First-principles data

N in place of O at the 180° domain wall on (11-20) in R3c LiNbO3, the Y wall, charge -1, defect at (0.625, 0.875, 0.25) of the non-polar parent's rhombohedral cell, one defect per 82 Å² of wall | r2SCAN+rVV10 | minimum N bond length at the lowest-energy domain-wall site: 1.83 angstrom | Bader partial charge of the nitrogen atom at its most favorable site at the domain wall: -1.47 e | min. N bond length (preferred domain): 1.85 angstrom | N Bader charge in the more stable domain: -1.47 e